Simulation summary

otherwise H-covered Si(001)-2×1, band of the umbrella of SiH3 bonded to Si (mixed with the umbrella of SiH3 bonded to Ge; one mode per cell) at the reacting site after the step Si2H6(g) → SiH3* + SiH3* (at neighbouring atoms of two dimers in one row (bare Si and bare Ge)), 2.4 nm² cell by rev-vdW-DF2 (remark: not checked against measurements; the product may have lower forms) => infrared intensity (per cell, field normal to the surface) 180 km/mol